First-principles data

The etch step (*O)3SiF + HF(g) → (*O)2SiF2 + *OH (HF breaking the Si-O back bond, with a neighbouring group of the surface as the proton's relay) on (101) α-cristobalite SiO<sub>2</sub> bearing 4.9 NH<sub>2</sub> groups per nm² (A<sub>cell</sub> = 1.63 nm²) was studied in r2SCAN+rVV10 (remark: this method missed its lab check on barriers; the surface is metastable, as it has a lower form), where its barrier height ΔE‡ above the adsorbed pre-reaction complex equals 1.11 eV, its TS energy relative to isolated reactants equals 0.43 eV and its activation energy of the reverse reaction equals 0.83 eV.